Simulation summary

TiAl₃O₆ (#146), neutral vacant aluminum site (site 3 of 3), 40 atoms per supercell | HSE06 | net spin magnetic moment per cell: 1 μ_B | max. atomic spin moment m_s: 0.406 μ_B
(100) AgCuS surface (#63), 7.8-Å-thick slab | PBEsol | nearest-neighbor distance averaged over all atoms: 2.261 Å | vertical distance between the film's topmost and bottommost nuclei: 6.634 Å | minimum atomic pair distance r_min: 2.147 Å
WSeTe (#160), 2D form, 3-layer-thick film | PBE+D3(BJ) (remark: doubtful) | ionisation energy: 3.6 eV
(010) HfWO₄ surface (#31), 9.8-Å-thick slab | r2SCAN | work function Φ: 5.1 eV